Simulation summary

compound; space group; method; energy of mixing ΔE_mix (reference states: BaInSnH and BaAlSnH, both in space group P3m1) [meV per atom]
Ba2AlInSn2H2; Pm; RPA@r2SCAN; 0.018